DFT results

Within ωB97M-V/SMD//B3LYP-D4, the first transition state in the aqueous oxidation of the Si-Si bond of SiH2(OH)-SiH2F (a cluster model of silicon) by H2O2 (3 further explicit waters, etchant at 1 mol/L, multistep oxidation; at this point: Si-O forms and H transfer) is found to have a Si-Si Wiberg bond order (bond to the leaving group) of 0.93, an IAO-derived charge of the silicon center of 0.78 e and an IAO atomic charge on the departing Si atom of 0.87 e.
wurtzite Zn0.67Mg0.33O with La on 12.5% of the cation sites and compensating vacancies on 6.25% of the cation sites (stress-free, one quasi-random Zn23Mg16La6O48 cell, single domain) was studied in HSE06 hybrid DFT (remark: the same calculation in r2SCAN+rVV10 missed its lab check), where its d33 piezoelectric coefficient equals 12.9 pm/V, its d31 piezoelectric coefficient equals -5.7 pm/V, its d15 piezoelectric coefficient equals -8.6 pm/V and its thin-film piezoelectric coefficient d33,f along c, substrate-clamped equals 7.59 pm/V.
Within ωB97X-D3(BJ), the gas-phase conversion of SiH3Cl to Si2H6 via silylation by SiH4 with release of HCl is found to have a Si-Si distance (new bond in the first product) of 2.33 Å, a Si-Si Mayer bond order (new bond in the first product) of 0.95, a net atomic charge on the first product's reaction-site Si from Hirshfeld population analysis of 0.20 e, a d(H–Cl) of the new bond in the second product of 1.28 Å and a MBO(H–Cl) for the new bond in the second product of 0.99.
Within RPBE//rev-vdW-DF2, HCHO(ads) → CH2(ads) + O(ads) on the Mo(110) surface (remark: not checked against measurements) is found to have a surface reaction energy ΔE, each adsorbate in its own cell of -1.50 eV.
the Sn + Te system (two neutral atoms in free space) (lowest electronic state found, relative to the separate atoms) was studied in scalar-relativistic r2SCAN (remark: not checked against measurements), where its interaction energy at a separation of 0.8 Å equals 744.6 eV, its interaction energy at a separation of 0.9 Å equals 475.3 eV, its interaction energy at a separation of 1 Å equals 301.1 eV, its interaction energy at a separation of 1.1 Å equals 191.9 eV, its interaction energy at a separation of 1.2 Å equals 123.9 eV and its interaction energy at a separation of 1.3 Å equals 80.99 eV.
The initial uptake of tetrakis(dimethylamido)hafnium after the inhibitor 1,3-dimethylimidazol-2-ylidene (100 Pa; a full layer wherever it stays) on bare Ru(0001) vs. a-HfO2 (6.7 OH/nm²) (precursor at 10 Pa) was studied in transition-state theory on r2SCAN+rVV10 (no better than guessing on published processes) (remark: this method missed its lab check on sticking probabilities; first steps on ideal surfaces, not a film's selectivity; one patch of a glass that a learned potential made; this approach missed its lab check on selectivity; uptake on Ru(0001) is rough), where its orders of magnitude by which uptake on Ru(0001) is faster than on HfO2 at 150 °C equals -36.3, its orders of magnitude by which uptake on Ru(0001) is faster than on HfO2 at 250 °C equals -31.4 and its orders of magnitude by which uptake on Ru(0001) is faster than on HfO2 at 350 °C equals -28.0.
the gas-phase reaction WO2Cl2 → WO2Cl + Cl was studied in PBE0-D3(BJ), where its molar reaction enthalpy at 298 K equals 445.9 kJ mol⁻¹ and its reaction entropy ΔS at T = 298 K and p = 1 bar equals 149 J/(mol K).
Within B3LYP-D4/C-PCM with no outer waters, [Ni(SO4)(OH)(H2O)4]⁻(aq) (octahedral, triplet, ligand bound by 1 sulfuryl O; ligand, in any protonation state: sulfate) is found to have an O–H bond length for the most positively charged H of 0.971 Å, a ZPE correction of 339.2 kJ mol⁻¹ and a coordination number of Ni of 6.